- Hf4AlP (I422), (100) surface, 13.1 Å film: DFT (LDA) D(E) averaged from about 0.2 eV below to about 0.2 eV above EF 0.599 states/eV per atom
- Pt₂PdB (Cmcm, no. 63), (100) surface, d_slab = 8.4 Å: TM D(E) averaged from about 0.2 eV below to about 0.2 eV above EF 0.561 states/eV per atom
- VPd2Au (R3m), (11-20) surface, 6.9 Å film: DFT-r2SCAN D(E) averaged from about 0.2 eV below to about 0.2 eV above EF 0.744 states/eV per atom
- Cu₃In (P6₃/mmc, no. 194): DFT-r2SCAN D(E) averaged from about 0.2 eV below to about 0.2 eV above EF 0.306 states/eV per atom
- Fe2PtAu, (110) film, about 8 Å thick, with Li for the outermost Au: DFT-PBEsol D(E) averaged from about 0.2 eV below to about 0.2 eV above EF 0.887 states/eV per atom, spin polarization near the Fermi level -57.67 %, largest on-site spin moment 2.966 Bohr magnetons
- Hf5MnFe4 (P4/mmm): MS1 D(E) averaged from about 0.2 eV below to about 0.2 eV above EF 0.286 states/eV per atom
- Ba₂SrAg (R3m, no. 160), (11-20) surface, d_slab = 6.8 Å: DFT-r2SCAN D(E) averaged from about 0.2 eV below to about 0.2 eV above EF 1.361 states/eV per atom
- Pd₂NiAu₃Sn₆ (C2/m, no. 12), (100) surface, d_slab = 10.8 Å: DFT-PBEsol D(E) averaged from about 0.2 eV below to about 0.2 eV above EF 0.511 states/eV per atom